{"compound": "ordered Ba0.5Sr0.5YF5", "space_group": "C2/m", "method": "LDA", "remark": "doubtful: it includes the strain energy of another functional's geometry", "enthalpy of mixing ΔH_mix from the Immm end members SrYF5 and BaYF5 [meV atom⁻¹]": -10.61}